Q: What does RPBE at r²SCAN's lattice give for Hf on Al's site next to interstitial H in wurtzite AlN in P63mc (charge -1, C1 symmetry)?
A: The mean distance from H to 2 Al neighbours (for the defect's H) is 1.807 Å.

Q: What does HSE06 at r²SCAN's lattice give for the H$_\text{i}$–Hf$_\text{Al}$ complex in theta-Al$_{2}$O$_{3}$ (charge -2, Cs symmetry)?
A: The mean distance from H to 2 Al neighbours (for the defect's H, 100-site cell, one k-point) is 1.756 Å.